DFT results

| Compound | Space group | Functional | Density of states within about 0.2 eV of the Fermi energy [states/eV per atom] |
|---|---|---|---|
| PbHgTe2 | P4/mmm | DFT (LDA) | 0.591 |